* an O vacancy in amorphous InGaZnO4 (cooled at 3 K/ps), 168-atom sample no. 6: HSE06 (relaxed in HSE06) (remark: a learned potential made the glass; not checked against measurements; the RPA puts such levels lower in energy) (+2/0) charge transition level below the conduction band minimum, between the most stable site of each charge state -0.25 eV